Compound; expt.; Theory; Computed band gap Eg [eV]
NaCl-type CaS; band gap 4.4 eV; LDA; 1.97